Calculated properties

formula, symmetry, case, theory, remark, result
ordered Cd₀.₂Zn₀.₈Te₀.₈Se₀.₂, No. 44, vacant cadmium site, r2SCAN+rVV10 with HSE06 band edges, further charges may be stable, number of unpaired electrons in the -1 charge state 1; number of unpaired electrons in the -2 charge state 0.00
(101) intermetallic YbPdGa surface, No. 62, terminated by YbPd over Yb, r2SCAN, -, work function Φ 3.0 eV
ordered Hf₀.₅Ti₀.₅O₂, No. 2, substitutional vanadium impurity at the hafnium site, r2SCAN with HSE06 band edges, further charges may be stable, E(+/0) - E_VBM 2.43 eV; donor ionization energy (+/0) 2.48 eV; acceptor ionization energy (0/−) 2.85 eV; E_CBM - E(0/−) 2.06 eV; E(−/2−) - E_VBM 3.94 eV; E_CBM - E(−/2−) 0.98 eV
Pb₇SnTe₈ (lead tin telluride), No. 225, "(100)-oriented surface, terminated by Pb₃SnTe₄ over Pb₄Te₄, from the bulk band edges", HSE06, -, E_vac − E_VBM 4.4 eV
(100) kyanite-type Al₂GeO₅ surface, No. 2, "terminated by O (out of AlO₂) over AlO (out of AlO₂) and O, from the bulk band edges", HSE06, -, E_vac − E_VBM 9.3 eV
TiTaSe (titanium tantalum selenide), No. 129, -, r2SCAN+rVV10, -, heat of formation -0.9 eV atom⁻¹
Ru7IrO16, Immm, "neutral Ru vacancy, site 2a at 0 0 0, Ru-rich", r2SCAN, -, defect formation energy (no ionic relaxation) 6.00 eV; change in net magnetic moment 1.7 μB
cubic In₂O₃, -, substitutional fluorine impurity at the oxygen site, DD-RSH-CAM, -, E(+/0) - E_VBM 3.67 eV; donor ionization energy (+/0) 0.03 eV
triclinic WO₃, No. 2, "vacant oxygen site, Wyckoff position 2i (0.22, 0.03, 1.01)", DD-RSH-CAM, further charges may be stable, E(2+/+) - E_VBM 3.81 eV; E_CBM - E(2+/+) 0.04 eV; E(+/0) - E_VBM 3.85 eV; donor ionization energy (+/0) 0.00 eV
(001) Sc₃Se₂S₂ surface, No. 12, terminated by Se over Sc, r2SCAN, -, Δz of surface Se (positive away from the slab center) 0.01 Å
(001) W(PO₄)F surface, No. 15, "terminated by PF over O, from the bulk band edges", r2SCAN+U, -, E_vac − E_VBM 6.5 eV
MgSiAsP, No. 9, silicon on the magnesium site, r2SCAN with HSE06 band edges, -, number of unpaired electrons in the +2 charge state 0.00; number of unpaired electrons in the +1 charge state 1; number of unpaired electrons in the 0 charge state 0.00
ordered inverse spinel Mg₂TiO₄, -, vacant titanium site, HSE06, further charges may be stable, E(3−/4−) - E_VBM 3.17 eV; E_CBM - E(3−/4−) 2.07 eV
BaIn₂Se₄ (barium indium selenide), No. 70, "native indium interstitial, growth conditions most conducive to defect formation", r2SCAN+rVV10 with HSE06 band edges, further charges may be stable, defect formation energy E^f for a mid-gap Fermi level 0.20 eV
Li₂HfF₆ (lithium hafnium fluoride), No. 162, vacant fluorine site, r2SCAN with HSE06 band edges, further charges may be stable, E(+/0) - E_VBM 7.58 eV; donor ionization energy (+/0) 2.33 eV; acceptor ionization energy (0/−) 8.84 eV; E_CBM - E(0/−) 1.07 eV
ordered AgIn₀.₅Ga₀.₅S₂, No. 82, "substitutional nitrogen impurity at the sulfur site, growth conditions most conducive to defect formation", r2SCAN with HSE06 band edges, -, defect formation energy at the valence band maximum (q = +2) 3.74 eV; defect formation energy at the valence band maximum (q = +1) 4.07 eV; defect formation energy at the valence band maximum (q = 0) 3.30 eV; defect formation energy at the valence band maximum (q = -1) 4.07 eV
(112̄0) ordered Mg₀.₂Zn₀.₈S surface, No. 156, "terminated by MgZn₄S₅ over MgZn₄S₅, from the bulk band edges", HSE06, -, conduction band minimum below the vacuum level 3.2 eV
YOF, R-3m, "W migration by the interstitial mechanism, rhombohedral, charge +2", HSE06, "In r2SCAN the search met a form with two or more host atoms on other elements' sites, 3.1 eV under the path's top", migration energy in the (0 0 1) plane 4.31 eV
CuPt-ordered Ga2AsP, R3m, P vacancy, r2SCAN with HSE06 band edges, further charges may be stable, number of unpaired electrons in the +1 charge state 0.00; number of unpaired electrons in the 0 charge state 1; number of unpaired electrons in the -1 charge state 0.00; number of unpaired electrons in the -3 charge state 0.00
SbBO₃, No. 2, -, r2SCAN+rVV10, -, energy cost of exfoliation per unit area (ΔE_exf) 22.2 meV/Å²; energy of exfoliation 49 meV per atom; monolayer ionization energy 6.11 eV
zircon (ZrSiO₄), -, "(101)-oriented surface, terminated by Zr over 2 O, from the bulk band edges", r2SCAN, -, conduction band minimum below the vacuum level 1.0 eV
orthorhombic SiSe₂, No. 72, "neutral vacant selenium site, under selenium-rich conditions", r2SCAN+rVV10, -, defect formation energy (no ionic relaxation) 3.15 eV; change in net magnetic moment 0.0 μB
Lu5GaS9, P-1, "F on S's site, site 2i at 0.09 0.98 0.81, in the growth that favours it most", r2SCAN with HSE06 band edges, -, defect formation energy at the valence band maximum (q = +1) -0.28 eV; defect formation energy at the valence band maximum (q = 0) 2.43 eV
tetragonal As₂O₅, -, "substitutional chromium impurity at the arsenic site, Wyckoff position 4a (0.72, 0.72, 0)", r2SCAN with HSE06 band edges, -, E(+/0) - E_VBM 1.90 eV; donor ionization energy (+/0) 1.78 eV; acceptor ionization energy (0/−) 2.94 eV; E_CBM - E(0/−) 0.74 eV
Ag₂ZnSnS₄ (silver zinc tin sulfide), No. 121, "(001)-oriented surface, terminated by a half layer of Ag over 2 S", r2SCAN, -, mean in-plane tensile surface stress -0.4 N/m
anatase TiO₂, -, vacant oxygen site complexed with a vacant titanium site, HSE06, the host may rearrange around v_O–v_Ti(+1); the host may rearrange around v_Ti(-1), "binding energy of the complex ((Va_{O}-Va_{Ti})⁺ from Va_{O}²⁺ + Va_{Ti}⁻, energy cost of separating the pair) 1.22 eV"
Pt₃Ge (platinum germanide), No. 140, "(001)-oriented surface, terminated by a half layer of Pt over PtGe", r2SCAN, -, work function Φ 5.2 eV
Lu₂O₂(O₂), No. 12, "substitutional chlorine impurity at the oxygen site, 4i, frac. coords. 0.4 0 0.55, atomic μ fixed by the host's decomposition phases", r2SCAN with HSE06 band edges, -, defect formation energy at the valence band maximum (q = +1) 1.97 eV; defect formation energy at the valence band maximum (q = 0) 4.28 eV; defect formation energy at the valence band maximum (q = -1) 7.20 eV
BaMn₂O₃ (barium manganese oxide), No. 71, "(010)-oriented surface, terminated by BaMn₂O₃ over BaMn₂O₃, from the bulk band edges", r2SCAN+U, -, E_vac − E_VBM 3.6 eV
AcBi3S6, P21/m, interstitial S, r2SCAN+rVV10 with HSE06 band edges, further charges may be stable, emission bandwidth at room temperature for electron capture by a center of charge +3 0.30 eV
CrFe₆Ge (chromium iron germanide), No. 123, "(100)-oriented surface, terminated by Fe₃Ge over CrFe₃", r2SCAN, -, work function Φ 4.6 eV
YPdPtSi₂ (yttrium palladium platinum silicide), No. 129, "(001)-oriented surface, terminated by Si over 2 Pd", r2SCAN, -, work function Φ 4.6 eV